| Crystal | Case | Theory | Remark | Result |
|---|---|---|---|---|
| Si–N bond-breaking reaction between OH⁻ and a cluster mimicking silicon nitride (Si(NH2)2F-NHSiH3) under aqueous conditions | 1 further explicit water, etchant at 1 mol/L, associative path | DLPNO-CCSD(T)/CBS//B3LYP-D4 plus ωB97M-V/SMD solvation | this method missed its lab check; with so few waters the separated reactants lie too high, so the etchant seems too reactive | free energy of the pre-reaction complex with respect to the isolated reactants at 25 °C 19.5 kJ mol⁻¹; Gibbs free energy of the first transition state (Si-O bond formation) relative to the separated reactants at 25 °C 43.0 kJ mol⁻¹; ΔG(INT1, adduct) at 25 °C relative to separated reactants -24.2 kJ mol⁻¹; G(INT2, adduct) − G(separated reactants) at 25 °C 19.2 kJ mol⁻¹; Gibbs free energy of the product complex relative to the separated reactants at 25 °C -39.9 kJ mol⁻¹ |
| Si–O bond-breaking reaction in the etching of SiO2 by aqueous OH⁻ with N(CH3)4⁺, modeled by the Si(OSiH3)2F-OSiH3 cluster | associative reaction path, 1 M etchant as a preformed complex, 3 added explicit waters | PBE0-D3(BJ)/SMD//B3LYP-D4 | this method missed its lab check | free energy of the pre-reaction complex with respect to the isolated reactants at 25 °C 22.7 kJ mol⁻¹; Gibbs free energy of the first transition state (Si-O bond formation) relative to the separated reactants at 25 °C 43.1 kJ mol⁻¹; free energy of the adduct intermediate relative to the isolated reactants at 25 °C -23.2 kJ mol⁻¹; free energy of the second transition state (Si–O bond breaking) relative to the isolated reactants at 25 °C 19.1 kJ mol⁻¹; Gibbs free energy of the product complex relative to the separated reactants at 25 °C -25.5 kJ mol⁻¹ |